When Ti4Al (I4/m, No. 87) is calculated with r²SCAN+D3(BJ), the electronic density of states near the Fermi level (within about 0.2 eV) is 1.202 states/eV per atom. We ran PBEsol on RbSnTe2F (P21/m, No. 11) (keeping the RbSnSe2F lattice) and found that its electronic density of states near the Fermi level (within about 0.2 eV) is 0.238 states/eV per atom. We ran HSE06 on Cs2K2Mg4SbP3 (I4mm, No. 107) (remark: without LO-TO splitting) and found that its highest optical phonon frequency at Γ is 339 cm^-1. We ran SG4 on CaMnRhAs2 (F222) and found that its electronic density of states near the Fermi level (within about 0.4 eV) is 0.618 states/eV per atom. When NbAl (Pnma, No. 62) is calculated with rSCAN, the electronic density of states near the Fermi level (within about 0.4 eV) is 0.523 states/eV per atom. When CdHgZn2Se4 (Cm, No. 8) is calculated with LDA (remark: doubtful: the gap is so narrow that the bands may be crossed or inverted), the calculated Eg is 0.08 eV. We ran HSE06 on HfPtPdCu (I-4m2, No. 119) (under biaxial strain of +0.8% in the (001) plane) and found that its electronic density of states near the Fermi level (within about 0.2 eV) is 0.311 states/eV per atom, its mean Fermi velocity ⟨vF⟩ is 6.605 10⁵ m/s, its elastic strain energy is 1.200 meV atom⁻¹ and its average in-plane normal stress (+ tensile, − compressive) is 1.558 GPa. When Y4Pd3PtBi4 (P-43m, No. 215) is calculated with PBEsol, the vL (polycrystal) is 3.907 km/s, the speed of sound (shear waves, polycrystal) is 2.105 km/s and the Debye temperature (elastic) is 241.5 K.